Simulation summary

When Rb3WO4F [Imma] is calculated with r2SCAN meta-GGA, the volume is 22.6 Å³/atom.

When the Cs-Pt-Tl compound Cs2Pt3Tl5 [R-3m, no. 166] (non-spin-polarized) is calculated with r2SCAN meta-GGA, the volume is 41.0 Å³/atom.

We ran r2SCAN meta-GGA on Nb5Sn3Ge (niobium tin germanide) [P63/mcm, no. 193] and found that its volume is 18.7 Å³/atom.

When KScTe2 [R-3m] is calculated with r2SCAN+rVV10, the volume is 31.9 Å³/atom.